Calculated properties

Within r2SCAN+rVV10, the (102) face of CsSbSe$_{2}$ in P2$_{1}$/c, no. 14 is found to have a surface formation energy of 0.27 J/m2. The (0001) surface of Zr2CSb in P63/mmc was studied in r2SCAN, where its surface formation energy equals 1.60 J/m2.